Calculated properties

| Formula | Space group | Case | Functional | Remark | Result |
|---|---|---|---|---|---|
| magnesium aluminum oxide spinel | - | Na_Al center | DD-RSH-CAM | a charge may not be stable; the host's gap may be too wide | acceptor ionization energy (0/1-) 3.02 eV; E_CBM - E(0/1-) 6.22 eV; E(1-/2-) - E_VBM 3.24 eV; E_CBM - E(1-/2-) 5.99 eV |
| WC (tungsten carbide) | P-6m2, no. 187 | Mn_i center | r2SCAN | - | partial charge on manganese from Bader analysis 0.07 e; μ(Mn) 0.0 μ_B; defect relaxation volume 14.3 Å³; closest Mn-C contact 1.86 Å; closest Mn-W contact 2.32 Å |